Computed values

Q: What does r²SCAN give for Na5Lu6AuS12 (C2)?
A: The formation energy is -1.98 eV per atom.

Q: What does r²SCAN give for LuMo2CN2 (P63/mmc)?
A: The formation energy is -0.84 eV per atom.

Q: What does GGA-PBEsol give for SiB2O5 (P-421m)?
A: The formation energy is -2.50 eV per atom.

Q: What does r²SCAN give for KNaSiO3 (P21)?
A: The formation energy is -2.53 eV per atom.